Relaxed structures from a DFT study of a Ge dangling bond (backed by three Ge) near the interface of GeO2 on Ge(001)

They can include metastable forms and reference structures, such as a clean host or a free molecule. Learned potentials proposed many of the starting structures, and made any amorphous part.

A reaction's end (ClGe124H7O64), relaxed in r2SCAN:
196
Lattice="11.3532 0 0 0 11.3532 0 0.4811 -0.3806 28.5721" pbc="T T T"
O 4.955 4.855 0.095
H 4.31 9.272 0.055
O 5.747 0.562 0.623
O 3.132 2.817 0.811
O 8.547 8.215 0.776
H 11.11 5.41 0.992
Ge 7.187 1.361 1.322
Ge 1.997 7.434 1.29
Ge 9.729 9.463 1.302
Ge 1.944 1.64 1.441
Ge 4.247 4.027 1.496
Ge 10.15 4.35 1.531
Ge 3.83 9.159 1.485
Ge 7.42 7.1 1.65
Ge 8.573 11.174 2.647
Ge 0.148 2.737 2.75
Ge 2.908 5.622 2.74
Ge 0.16 8.391 2.653
Ge 3.024 11.169 2.704
Ge 5.886 2.791 2.82
Ge 5.702 8.342 2.85
Ge 8.711 5.589 3.021
Ge 4.461 1.249 4.143
Ge 10.039 1.248 4.085
Ge 1.491 9.869 4.145
Ge 1.519 4.183 4.185
Ge 7.155 9.843 4.164
Ge 7.229 4.16 4.312
Ge 4.364 6.892 4.269
Ge 10.186 7.036 4.259
Ge 2.989 2.707 5.521
Ge 8.672 2.673 5.596
Ge 2.926 8.405 5.573
Ge 8.643 8.439 5.561
Ge 5.816 11.241 5.643
Ge 11.432 11.239 5.588
Ge 5.779 5.53 5.708
Ge 0.165 5.566 5.672
Ge 1.54 1.316 6.959
Ge 7.243 1.289 7.045
Ge 10.07 4.122 7.022
Ge 7.241 7.007 7.004
Ge 4.368 9.807 7.005
Ge 10.03 9.824 7.036
Ge 4.36 4.079 7.056
Ge 1.57 6.981 7.061
Ge 2.945 -0.111 8.388
Ge 0.147 2.712 8.427
Ge 8.635 5.559 8.407
Ge 5.809 8.401 8.426
Ge 11.458 8.381 8.436
Ge 5.806 2.688 8.456
Ge 2.969 5.536 8.467
Ge 8.628 11.226 8.474
Ge 4.356 1.275 9.849
Ge 10.072 1.296 9.844
Ge 7.229 4.145 9.828
Ge 4.417 6.961 9.846
Ge 1.55 9.807 9.807
Ge 1.541 4.114 9.888
Ge 10.036 6.957 9.863
Ge 7.201 9.805 9.893
Ge 8.662 2.746 11.233
Ge 2.987 8.403 11.219
Ge 11.48 11.195 11.22
Ge 5.74 -0.14 11.284
Ge 2.973 2.691 11.307
Ge 5.811 5.529 11.262
Ge 11.45 5.53 11.278
Ge 8.627 8.374 11.305
Ge 7.179 1.353 12.588
Ge 1.563 6.982 12.601
Ge 1.522 1.217 12.664
Ge 4.405 4.137 12.716
Ge 10.052 4.112 12.733
Ge 7.193 6.932 12.709
Ge 4.332 9.795 12.74
Ge 10.095 9.807 12.683
Ge 8.604 -0.056 13.939
Ge 11.502 2.626 14.084
Ge 5.823 2.699 14.13
Ge 8.619 5.542 14.142
Ge 2.938 5.584 14.051
Ge 5.744 8.337 14.123
Ge 11.568 8.367 14.084
Ge 2.851 11.163 14.184
Ge 7.295 9.788 15.325
Ge 1.6 4.073 15.422
Ge 4.355 1.223 15.473
Ge 10.017 1.231 15.472
Ge 10.167 6.915 15.46
Ge 7.239 4.111 15.602
Ge 4.25 6.994 15.592
Ge 1.521 9.705 15.754
Ge 9.165 8.835 16.552
Ge 5.865 -0.209 16.715
Ge 3.305 2.993 16.842
Ge 11.365 5.26 16.797
Ge 10.834 10.681 16.753
Ge 8.928 2.899 16.901
Ge 5.602 5.428 16.854
O 6.704 1.281 17.251
O 10.101 4.148 17.323
Ge 2.991 8.356 17.311
O 4.455 4.205 17.466
H 7.153 1.212 18.107
H 0.7 5.674 18.07
O 6.303 6.457 18.136
O 8.574 8.549 18.203
O 2.542 2.398 18.331
Ge 4.716 9.778 18.422
O 10.581 -0.113 18.467
O 8.644 2.306 18.569
O 2.249 7.265 18.595
H 8.711 -0.081 19.072
O 4.046 -0.194 19.308
O 10.804 7.17 19.407
O 1.182 9.526 19.485
O 6.71 4.019 19.613
O 5.552 8.775 19.63
Ge 6.358 7.227 19.709
Ge 9.329 8.105 19.709
Cl 7.615 11.022 19.726
Ge 1.069 7.797 19.791
Ge 2.591 2.994 19.968
Ge 8.251 3.244 19.986
Ge 11.174 10.52 19.953
O 1.059 3.779 20.245
O 3.79 4.233 20.216
O 9.598 4.29 20.332
O 7.971 7.301 20.443
Ge 5.421 4.512 20.726
O 9.972 9.445 20.661
O 5.526 6.24 20.906
Ge 3.983 0.336 20.962
O 0.369 0.428 20.977
O 2.844 1.653 21.056
Ge 11.023 3.933 21.282
O 8.016 2.232 21.387
O 5.565 0.879 21.466
O 1.352 7.538 21.502
O 3.528 10.317 21.928
Ge 6.497 2.127 22.247
O 5.739 3.707 22.246
O 11.119 5.301 22.315
O 10.774 2.617 22.382
Ge 11.35 0.994 22.585
O 5.727 8.514 22.61
Ge 0.53 6.742 22.848
O 10.108 -0.038 23.194
Ge 4.459 9.594 23.214
O 3.396 2.862 23.644
O 10.511 7.565 23.621
O 1.349 0.94 23.69
O 7.754 6.513 23.713
Ge 6.171 7.281 23.802
O 6.888 1.728 23.883
H 3.876 3.606 24.027
O 4.735 6.243 24.017
O 1.784 6.33 23.995
O 3.269 8.72 24.148
O 5.037 10.924 24.191
Ge 2.09 2.233 24.608
Ge 9.287 6.773 24.631
Ge 3.263 7.041 24.626
O 7.93 10.5 24.589
Ge 6.56 0.225 24.703
O 0.909 3.496 24.845
Ge 9.561 -0.212 24.852
O 10.026 5.276 25.162
O 6.095 8.335 25.212
O 10.449 9.82 25.557
H 9.61 1.067 25.661
Ge 11.241 4.319 25.985
O 2.777 1.536 26.056
O 8.781 7.679 26.059
O 6.432 0.711 26.376
O 3.146 6.823 26.36
O 1.683 10.186 26.465
Ge 7.137 8.046 26.571
O 10.383 3.027 26.818
O 11.791 7.73 26.883
Ge 11.502 9.452 26.874
Ge 2.643 0.141 27.083
O 0.934 5.104 27.16
O 6.417 6.612 27.255
Ge 1.738 6.661 27.427
O 4.188 10.752 27.45
O 6.934 9.472 27.566
Ge 5.925 10.932 27.591
O 8.072 4.318 27.653
Ge 9.326 3.215 28.218
Ge 6.921 5.406 28.428
O 10.787 9.907 28.41
O 1.76 0.616 28.515
O 8.59 1.632 28.521

A reaction's end (ClGe124H7O64), relaxed in r2SCAN:
196
Lattice="11.3532 0 0 0 11.3532 0 0.4811 -0.3806 28.5721" pbc="T T T"
H 4.316 9.3 0.046
O 4.98 4.83 0.105
O 5.757 0.596 0.566
O 3.137 2.819 0.819
O 8.561 8.223 0.785
H 11.131 5.418 1.001
Ge 7.189 1.365 1.302
Ge 2.012 7.431 1.279
Ge 9.741 9.469 1.31
Ge 1.954 1.638 1.447
Ge 4.258 4.021 1.506
Ge 10.165 4.354 1.521
Ge 3.843 9.164 1.475
Ge 7.436 7.103 1.652
Ge 0.178 8.392 2.649
Ge 8.577 11.181 2.641
Ge 0.16 2.742 2.748
Ge 2.923 5.627 2.738
Ge 3.041 11.169 2.706
Ge 5.899 2.785 2.822
Ge 5.716 8.346 2.843
Ge 8.73 5.591 3.019
Ge 10.049 1.253 4.078
Ge 1.506 9.87 4.143
Ge 4.48 1.247 4.151
Ge 1.535 4.187 4.183
Ge 7.168 9.846 4.161
Ge 7.246 4.163 4.306
Ge 4.379 6.898 4.265
Ge 10.205 7.039 4.258
Ge 3.006 2.713 5.52
Ge 8.69 2.68 5.591
Ge 2.944 8.41 5.57
Ge 8.662 8.446 5.557
Ge 0.094 11.246 5.58
Ge 5.797 5.536 5.701
Ge 0.187 5.572 5.674
Ge 5.84 11.241 5.65
Ge 1.554 1.321 6.955
Ge 7.273 1.293 7.046
Ge 10.09 4.126 7.018
Ge 7.259 7.015 6.998
Ge 4.385 9.808 7.006
Ge 10.051 9.832 7.033
Ge 4.384 4.084 7.052
Ge 1.593 6.988 7.063
Ge 2.96 -0.106 8.383
Ge 0.168 2.72 8.427
Ge 5.828 2.685 8.449
Ge 8.655 5.565 8.395
Ge 5.831 8.408 8.426
Ge 11.482 8.393 8.433
Ge 8.668 -0.111 8.481
Ge 2.998 5.544 8.467
Ge 4.37 1.278 9.843
Ge 7.257 4.141 9.812
Ge 10.054 6.965 9.846
Ge 1.572 9.817 9.814
Ge 10.121 1.303 9.871
Ge 1.566 4.121 9.882
Ge 4.445 6.965 9.854
Ge 7.22 9.831 9.88
Ge 8.689 2.759 11.236
Ge 3.014 8.417 11.222
Ge 0.191 -0.142 11.265
Ge 5.755 -0.126 11.286
Ge 2.993 2.692 11.304
Ge 5.84 5.509 11.251
Ge 11.476 5.546 11.259
Ge 8.646 8.397 11.271
Ge 7.181 1.383 12.587
Ge 1.582 6.995 12.59
Ge 1.614 1.221 12.739
Ge 4.42 4.125 12.711
Ge 10.101 4.124 12.721
Ge 7.223 6.94 12.655
Ge 10.111 9.81 12.665
Ge 4.363 9.8 12.755
Ge 8.594 -0.059 13.899
Ge 2.953 5.577 14.026
Ge 11.53 2.633 14.1
Ge 8.693 5.617 14.084
Ge 5.742 8.279 14.091
Ge 0.247 8.394 14.068
Ge 5.849 2.735 14.165
Ge 2.997 -0.163 14.299
Ge 7.314 9.723 15.245
Ge 9.982 1.242 15.421
Ge 1.637 4.096 15.434
Ge 7.259 4.265 15.519
Ge 10.218 6.956 15.467
Ge 4.203 6.984 15.603
Ge 4.54 1.24 15.685
Ge 1.51 9.746 15.745
Ge 9.174 8.859 16.555
Ge 10.838 10.754 16.745
Ge 8.903 2.991 16.756
Ge 11.393 5.278 16.813
Ge 5.898 10.828 16.831
Ge 3.302 3.004 16.903
Ge 5.608 5.496 16.897
O 10.169 4.091 17.249
Ge 2.837 8.286 17.32
O 4.636 4.088 17.45
H 0.619 5.657 18.149
O 8.435 8.4 18.102
O 8.225 2.56 18.317
O 6.013 6.55 18.265
Cl 7.366 -0.045 18.398
O 10.836 0.167 18.361
O 2.439 2.608 18.393
Ge 4.543 9.602 18.454
H 5.4 2.892 18.578
O 2.055 7.268 18.624
H 6.08 1.567 19.035
O 3.905 11.054 19.239
O 5.417 2.229 19.293
O 10.642 7.286 19.504
O 1.046 9.576 19.554
Ge 9.174 8.251 19.672
O 5.453 8.799 19.74
Ge 0.925 7.856 19.847
Ge 8.289 3.293 19.888
O 7.001 4.486 19.861
Ge 6.253 7.244 19.87
Ge 11.088 10.695 19.875
Ge 2.723 3.044 20.068
O 9.853 3.995 20.129
O 3.907 4.322 20.195
O 9.671 9.781 20.385
O 7.88 7.465 20.519
O 1.28 3.848 20.621
Ge 5.515 4.524 20.828
Ge 4.022 0.256 20.889
O 11.653 0.533 20.982
O 2.985 1.641 21.063
O 7.994 2.063 21.096
O 5.512 6.258 21.131
Ge 11.072 3.873 21.366
O 5.651 0.555 21.468
O 1.254 7.54 21.533
O 3.469 10.29 21.894
Ge 6.55 1.923 22.076
O 5.763 3.488 22.207
O 10.911 5.339 22.265
O 10.702 2.621 22.513
Ge 11.296 0.99 22.627
O 5.688 8.516 22.613
Ge 0.421 6.713 22.851
O 10.094 -0.106 23.205
Ge 4.394 9.581 23.187
O 3.376 2.861 23.643
O 10.427 7.57 23.627
O 1.318 0.938 23.704
O 7.022 1.547 23.706
O 7.68 6.469 23.712
Ge 6.096 7.244 23.773
O 4.657 6.204 23.979
O 1.69 6.295 23.983
H 3.898 3.556 24.06
O 3.2 8.686 24.102
O 4.989 10.877 24.206
Ge 6.557 0.141 24.626
Ge 2.068 2.237 24.605
Ge 9.212 6.751 24.623
Ge 3.186 7.008 24.582
O 7.906 10.374 24.602
O 0.907 3.522 24.834
Ge 9.519 -0.287 24.855
O 9.998 5.273 25.149
O 6.005 8.27 25.206
O 10.44 9.781 25.578
H 9.529 1.001 25.652
Ge 11.22 4.323 25.969
O 2.738 1.56 26.07
O 8.714 7.65 26.055
O 6.437 0.708 26.284
O 3.101 6.799 26.322
O 1.678 10.19 26.47
Ge 7.072 8.036 26.551
O 10.374 3.02 26.798
O 11.776 7.732 26.933
Ge 11.503 9.453 26.893
Ge 2.633 0.152 27.08
O 0.893 5.102 27.168
O 6.37 6.626 27.304
Ge 1.725 6.645 27.423
O 4.188 10.786 27.439
O 6.898 9.48 27.524
Ge 5.927 10.964 27.533
O 8.088 4.343 27.646
Ge 9.335 3.227 28.205
Ge 6.927 5.41 28.437
O 10.792 9.928 28.426
O 1.763 0.61 28.528
O 8.599 1.647 28.514

A reaction's end (ClGe124H7O64), relaxed in r2SCAN:
196
Lattice="11.3532 0 0 0 11.3532 0 0.4811 -0.3806 28.5721" pbc="T T T"
O 4.955 4.847 0.088
H 4.313 9.263 0.052
O 5.749 0.547 0.626
O 3.135 2.808 0.805
O 8.549 8.211 0.769
H 11.112 5.402 0.984
Ge 7.189 1.354 1.319
Ge 1.999 7.427 1.286
Ge 9.73 9.457 1.297
Ge 1.947 1.634 1.442
Ge 4.248 4.02 1.49
Ge 10.152 4.343 1.524
Ge 3.832 9.153 1.482
Ge 7.421 7.096 1.643
Ge 0.162 8.385 2.647
Ge 8.577 11.169 2.644
Ge 0.151 2.732 2.747
Ge 2.912 5.616 2.736
Ge 3.028 11.163 2.702
Ge 5.888 2.785 2.814
Ge 5.706 8.336 2.846
Ge 8.713 5.583 3.014
Ge 4.466 1.243 4.141
Ge 10.043 1.242 4.081
Ge 1.494 9.862 4.14
Ge 1.523 4.178 4.182
Ge 7.159 9.838 4.16
Ge 7.233 4.154 4.306
Ge 4.368 6.886 4.264
Ge 10.188 7.03 4.253
Ge 2.993 2.703 5.517
Ge 8.677 2.668 5.59
Ge 2.93 8.399 5.567
Ge 8.648 8.435 5.556
Ge 5.822 11.236 5.639
Ge 11.437 11.234 5.582
Ge 5.784 5.524 5.702
Ge 0.169 5.562 5.668
Ge 1.544 1.31 6.954
Ge 7.25 1.284 7.041
Ge 10.075 4.117 7.017
Ge 7.247 7.002 6.998
Ge 4.373 9.801 6.999
Ge 10.036 9.82 7.031
Ge 4.366 4.075 7.051
Ge 1.576 6.977 7.057
Ge 0.153 2.707 8.421
Ge 5.813 2.683 8.45
Ge 8.641 5.555 8.401
Ge 5.814 8.396 8.42
Ge 11.465 8.378 8.431
Ge 2.95 11.238 8.382
Ge 2.975 5.532 8.462
Ge 8.637 11.222 8.47
Ge 4.362 1.271 9.842
Ge 10.081 1.294 9.842
Ge 7.236 4.141 9.822
Ge 4.424 6.956 9.843
Ge 1.557 9.804 9.803
Ge 1.548 4.109 9.88
Ge 10.044 6.953 9.856
Ge 7.208 9.799 9.884
Ge 8.671 2.748 11.229
Ge 2.994 8.4 11.217
Ge 11.492 11.194 11.218
Ge 5.748 -0.144 11.273
Ge 2.982 2.689 11.3
Ge 5.819 5.522 11.259
Ge 11.459 5.527 11.269
Ge 8.632 8.368 11.297
Ge 7.183 1.353 12.574
Ge 1.572 6.974 12.597
Ge 1.537 1.218 12.662
Ge 4.41 4.133 12.715
Ge 10.062 4.117 12.729
Ge 7.205 6.922 12.705
Ge 4.346 9.792 12.732
Ge 10.1 9.803 12.67
Ge 8.61 -0.054 13.92
Ge 11.513 2.632 14.075
Ge 5.832 2.695 14.124
Ge 8.631 5.541 14.149
Ge 2.948 5.582 14.057
Ge 5.752 8.326 14.113
Ge 11.569 8.357 14.068
Ge 2.875 -0.187 14.178
Ge 7.308 9.779 15.299
Ge 10.022 1.237 15.446
Ge 1.604 4.075 15.429
Ge 4.378 1.222 15.484
Ge 10.175 6.924 15.472
Ge 7.246 4.101 15.6
Ge 4.258 6.998 15.599
Ge 1.524 9.706 15.713
Ge 9.183 8.866 16.544
Ge 10.868 10.707 16.722
Ge 5.893 11.124 16.708
Ge 3.315 2.995 16.845
Ge 11.365 5.259 16.809
Ge 8.932 2.882 16.9
Ge 5.615 5.424 16.853
O 6.788 1.206 17.28
O 10.085 4.156 17.31
Ge 2.969 8.37 17.29
O 4.46 4.21 17.473
H 7.32 1.048 18.079
H 0.683 5.652 18.097
O 6.37 6.393 18.152
O 8.547 8.612 18.186
O 2.558 2.396 18.338
O 10.751 -0.006 18.395
Ge 4.707 9.765 18.399
O 8.681 2.286 18.57
O 2.211 7.283 18.565
O 4.055 -0.197 19.3
O 10.778 7.219 19.386
O 1.198 9.556 19.506
O 6.682 3.942 19.614
O 5.43 8.684 19.61
Ge 6.359 7.214 19.701
Ge 9.313 8.169 19.688
Ge 1.049 7.829 19.776
Cl 7.512 10.895 19.768
Ge 11.182 10.585 19.896
Ge 2.581 3.002 19.969
Ge 8.244 3.203 19.976
O 1.033 3.75 20.245
O 3.768 4.252 20.234
O 9.562 4.276 20.361
O 7.964 7.363 20.437
H 6.613 0.156 20.553
O 9.971 9.521 20.604
Ge 5.414 4.496 20.716
Ge 3.951 0.322 20.946
O 5.572 6.212 20.919
O 0.379 0.462 20.966
O 2.87 1.672 21.071
Ge 11.001 3.919 21.289
O 5.581 0.879 21.424
O 7.995 2.179 21.376
O 1.339 7.53 21.482
O 3.522 10.32 21.936
Ge 6.499 2.145 22.27
O 5.718 3.7 22.252
O 11.118 5.291 22.313
O 10.749 2.613 22.402
Ge 11.342 0.991 22.578
O 5.718 8.51 22.599
Ge 0.52 6.742 22.83
O 10.11 -0.054 23.186
Ge 4.455 9.586 23.217
O 10.498 7.561 23.603
O 1.342 0.939 23.684
O 3.402 2.85 23.658
O 7.744 6.499 23.702
Ge 6.164 7.271 23.787
O 6.871 1.727 23.898
H 3.862 3.608 24.038
O 4.723 6.24 24.004
O 1.773 6.337 23.982
O 3.266 8.721 24.153
O 5.042 10.932 24.164
Ge 2.083 2.226 24.61
Ge 9.279 6.765 24.617
Ge 3.252 7.036 24.619
O 7.931 10.497 24.579
Ge 6.559 0.214 24.712
Ge 9.566 -0.222 24.844
O 0.912 3.498 24.841
O 10.02 5.27 25.151
O 6.091 8.329 25.196
O 10.447 9.808 25.551
H 9.612 1.058 25.653
Ge 11.235 4.315 25.978
O 8.774 7.673 26.043
O 2.765 1.527 26.059
O 6.429 0.7 26.382
O 3.139 6.811 26.351
O 1.679 10.179 26.462
Ge 7.13 8.035 26.558
O 10.378 3.021 26.807
O 11.788 7.723 26.88
Ge 11.499 9.443 26.871
Ge 2.638 0.131 27.084
O 0.925 5.099 27.157
O 6.413 6.6 27.241
Ge 1.735 6.652 27.425
O 4.185 10.742 27.441
O 8.073 4.313 27.647
O 6.931 9.46 27.555
Ge 5.92 10.918 27.597
Ge 9.326 3.208 28.212
Ge 6.92 5.4 28.421
O 10.783 9.903 28.404
O 1.759 0.603 28.52
O 8.586 1.625 28.513

A reaction's end (ClGe124H7O64), relaxed in r2SCAN:
196
Lattice="11.3532 0 0 0 11.3532 0 0.4811 -0.3806 28.5721" pbc="T T T"
O 4.968 4.905 0.1
H 4.323 9.299 0.051
O 5.802 0.643 0.547
O 3.152 2.852 0.812
O 8.564 8.236 0.786
H 11.136 5.461 1.019
Ge 7.227 1.388 1.31
Ge 2.036 7.438 1.319
Ge 9.749 9.477 1.313
Ge 1.968 1.669 1.436
Ge 4.276 4.053 1.497
Ge 10.177 4.389 1.538
Ge 3.855 9.182 1.482
Ge 7.436 7.12 1.655
Ge 8.591 11.191 2.65
Ge 0.171 2.763 2.75
Ge 0.183 8.404 2.658
Ge 3.043 11.192 2.702
Ge 5.915 2.808 2.812
Ge 2.941 5.634 2.764
Ge 5.72 8.363 2.855
Ge 8.726 5.612 3.031
Ge 4.483 1.272 4.144
Ge 10.057 1.27 4.082
Ge 1.509 9.891 4.145
Ge 1.54 4.202 4.197
Ge 7.172 9.863 4.17
Ge 7.244 4.178 4.316
Ge 4.387 6.915 4.282
Ge 10.202 7.059 4.269
Ge 3.008 2.726 5.53
Ge 8.688 2.69 5.596
Ge 2.94 8.426 5.577
Ge 8.659 8.463 5.572
Ge 0.093 11.26 5.587
Ge 5.796 5.549 5.716
Ge 0.183 5.588 5.682
Ge 5.834 11.261 5.65
Ge 1.551 1.335 6.962
Ge 10.083 4.139 7.021
Ge 7.254 7.027 7.011
Ge 4.378 9.826 7.007
Ge 10.046 9.85 7.045
Ge 7.264 1.308 7.055
Ge 4.376 4.102 7.067
Ge 1.585 7.008 7.074
Ge 2.95 -0.097 8.389
Ge 0.155 2.731 8.429
Ge 8.648 5.573 8.403
Ge 5.814 8.418 8.431
Ge 11.469 8.408 8.449
Ge 8.651 -0.102 8.494
Ge 5.822 2.704 8.462
Ge 2.981 5.558 8.482
Ge 4.359 1.29 9.844
Ge 7.246 4.163 9.831
Ge 1.557 9.838 9.827
Ge 10.097 1.324 9.874
Ge 1.542 4.134 9.891
Ge 4.426 6.984 9.869
Ge 10.043 6.968 9.858
Ge 7.205 9.824 9.89
Ge 2.983 8.428 11.241
Ge 5.739 -0.124 11.279
Ge 11.515 -0.117 11.267
Ge 2.968 2.698 11.297
Ge 8.681 2.784 11.253
Ge 5.83 5.538 11.27
Ge 11.446 5.545 11.284
Ge 8.618 8.373 11.288
Ge 7.17 1.381 12.569
Ge 1.55 6.999 12.611
Ge 10.084 9.807 12.645
Ge 1.558 1.268 12.74
Ge 4.394 4.139 12.692
Ge 7.219 6.924 12.724
Ge 10.069 4.142 12.774
Ge 4.339 9.821 12.757
Ge 8.578 -0.067 13.881
Ge 2.951 5.593 14.031
Ge 5.797 2.708 14.12
Ge 5.733 8.321 14.103
Ge 11.543 8.399 14.074
Ge 11.517 2.685 14.156
Ge 8.646 5.566 14.205
Ge 2.927 -0.141 14.259
Ge 7.27 9.787 15.275
Ge 9.986 1.198 15.394
Ge 1.662 4.148 15.49
Ge 10.167 7.003 15.528
Ge 4.448 1.264 15.618
Ge 7.159 4.143 15.579
Ge 4.222 6.995 15.586
Ge 1.489 9.746 15.713
O 10.071 4.116 16.327
Ge 9.122 8.921 16.574
Ge 10.829 10.731 16.73
Ge 8.882 2.876 16.758
Ge 11.325 5.273 16.817
Ge 5.819 10.951 16.801
Ge 3.32 3.04 16.925
Ge 5.566 5.453 16.884
Ge 2.812 8.273 17.253
O 4.457 4.247 17.59
O 6.296 6.488 18.142
Cl 7.138 0.613 18.201
O 8.38 8.669 18.175
H 11.441 5.244 18.326
O 10.773 0.087 18.375
O 2.492 2.434 18.366
O 1.915 7.191 18.45
Ge 4.505 9.63 18.411
O 9.084 2.704 18.495
O 3.816 11.035 19.234
O 10.572 7.256 19.447
O 6.734 3.99 19.527
O 1.03 9.509 19.53
Ge 6.244 7.201 19.741
Ge 9.137 8.255 19.683
O 5.418 8.744 19.66
Ge 0.879 7.782 19.755
Ge 8.293 3.266 19.928
Ge 11.071 10.623 19.875
Ge 2.521 2.931 20.039
O 0.975 3.698 20.325
O 3.775 4.103 20.337
O 7.828 7.454 20.496
O 9.707 9.698 20.514
O 9.496 4.362 20.581
Ge 5.451 4.378 20.705
Ge 3.904 0.265 20.875
O 5.487 6.119 20.894
O 11.615 0.441 20.998
O 2.706 1.52 21.045
O 5.467 0.966 21.125
O 8.05 1.961 21.063
Ge 10.966 3.885 21.404
O 1.268 7.433 21.429
H 7.118 9.803 21.93
O 3.565 10.249 21.894
Ge 6.6 1.901 22.051
O 5.945 3.551 22.158
H 8.397 10.63 22.233
O 7.429 10.68 22.19
O 10.642 2.558 22.474
O 11.236 5.165 22.507
Ge 11.261 0.948 22.617
O 5.732 8.411 22.585
Ge 0.521 6.713 22.856
O 10.037 -0.108 23.248
Ge 4.495 9.547 23.185
O 3.361 2.765 23.566
O 10.467 7.54 23.557
O 1.257 0.886 23.723
O 7.02 1.595 23.707
O 7.761 6.455 23.747
Ge 6.177 7.214 23.828
H 3.937 3.417 23.983
O 1.77 6.401 24.035
O 4.731 6.206 24.053
O 5.128 10.879 24.105
O 3.314 8.715 24.157
Ge 6.684 0.13 24.589
Ge 2.074 2.175 24.583
Ge 9.299 6.76 24.644
Ge 3.276 7.043 24.658
O 0.949 3.482 24.844
O 8.043 10.407 24.873
Ge 9.67 -0.279 24.972
O 10.079 5.308 25.225
O 6.12 8.332 25.187
O 10.655 9.76 25.53
H 9.807 1.012 25.751
O 2.779 1.472 26.015
Ge 11.298 4.313 25.993
O 8.814 7.717 26.043
O 6.431 0.733 26.235
O 3.178 6.833 26.39
Ge 7.169 8.089 26.556
O 1.81 10.064 26.6
O 10.415 3.036 26.821
Ge 11.587 9.394 26.937
O 11.806 7.668 26.996
Ge 2.69 0.122 27.102
O 1.02 5.054 27.172
O 6.467 6.641 27.238
Ge 5.991 -0.35 27.515
Ge 1.793 6.618 27.477
O 4.254 10.801 27.472
O 6.941 9.5 27.56
O 8.085 4.325 27.662
Ge 9.365 3.249 28.221
Ge 6.947 5.437 28.423
O 10.788 9.916 28.408
O 1.788 0.653 28.505
O 8.665 1.653 28.533
